DFT results

Calculations on the [CuF2]⁻ anion in water (S = 0 state in a linear coordination environment) with B3LYP-D4/C-PCM with no outer waters yield a bond length from Cu to F of 1.837 Å.